Calculated properties

formula; symmetry; system; method; result
Cd2TiMnO6; P4/mmm, tetragonal; -; SevenNet-l3i5 (machine-learned potential); lowest q = 0 optical phonon frequency ν_opt (minus sign if imaginary) -160.5 1/cm
Sc3AlN4; P-43m; -1.5% uniaxial strain along [110]; DFT (PBEsol); lowest q = 0 optical phonon frequency ν_opt (minus sign if imaginary) 214.9 1/cm
NaScZn4N4; P2/m, monoclinic; -; DFT (PBEsol); lowest q = 0 optical phonon frequency ν_opt (minus sign if imaginary) -78.49 1/cm
Ba2SrZr3O9; Pmm2, orthorhombic; -; MACE-MPA-0 (machine-learned potential); lowest q = 0 optical phonon frequency ν_opt (minus sign if imaginary) 51.47 1/cm
CsCl-type RbBr; Pm-3m; +2.25% uniaxial strain along [110], other dimensions held; DFT (PBE); lowest q = 0 optical phonon frequency ν_opt (minus sign if imaginary) 51.77 1/cm
ordered CuIn0.5Al0.5O2; C2/m, monoclinic; -; DFT (PBE); lowest q = 0 optical phonon frequency ν_opt (minus sign if imaginary) 100.1 1/cm
CoCu; Cmme, orthorhombic; -; PET-OMat-S (machine-learned potential); lowest q = 0 optical phonon frequency ν_opt (minus sign if imaginary) -96.52 1/cm
ScTaO4; Cmmm, orthorhombic; (001) plane strained biaxially by -3.6%; DFT (PBE); "lowest q = 0 optical phonon frequency ν_opt (minus sign if imaginary) -85.49 1/cm; ⟨ε_∞⟩ 5.354"